DFT results

Q³ α-cristobalite SiO2(101) surface (4.9 SiOH nm⁻²), band of the antisymmetric Si-O stretch of O bonded to two Si (one mode per cell) at the reacting site before the step O-SiMe3* + MoO2Cl2 → O-MoO2Cl* + SiMe3Cl (earlier: SiMe3(NMe2) binds at O-H and loses NMe2 as HNMe2), 1.6 nm² surface cell by r²SCAN+rVV10 (remark: not checked against measurements) → infrared band strength per cell for out-of-plane polarisation 350 km/mol